Calculated properties

* Sn₄RbO₈ (space group I4/m, tetragonal): r2SCAN mean atomic volume 14.5 Å3/atom
* Al₂Nb₅C₃ (space group R-3m, rhombohedral): r2SCAN modulus of rigidity 134 GPa, Young's modulus 330 GPa
* Co₂Fe₂Ge (space group R-3m, rhombohedral): r2SCAN site magnetic moment (max.) 3.02 μB, saturation magnetisation μ_0M_s 1.65 T, absolute value of the spin polarization at EF 23 %, FM stabilisation energy against the most favourable competing order 121 meV per magnetic atom
* PdCu3Au4 (space group P4/mmm), (104) surface: RPBE oxygen adsorption energy calculated with the RPBE functional 1.63 eV, *CO adsorption energy ΔE from RPBE -1.08 eV, RPBE adsorption energy difference ΔE_O − ΔE_CO 2.71 eV